The (11-20) surface plane of AuSrAs (P-6m2) (film thickness 4.4 Å) was studied in DFT-HSE06 (remark: doubtful: this k-mesh is coarse for a metal), where its VBM depth below vacuum equals 3.36 eV. The (11-20) surface plane of ZnBeTe<sub>2</sub> (P3m1) (film thickness 4.1 Å) was studied in HLE17, where its VBM depth below vacuum equals 7.05 eV. Within DFT (LDA), the (11-20) surface plane of Cd<sub>3</sub>MgSTe<sub>3</sub> (P3m1) (film thickness 6.7 Å) is found to have a VBM depth below vacuum of 5.72 eV. Within HISS, the (001) surface plane of ordered PbSe<sub>0.5</sub>Te<sub>0.5</sub> (I4<sub>1</sub>/amd) (film thickness 9.4 Å) is found to have a VBM depth below vacuum of 4.80 eV.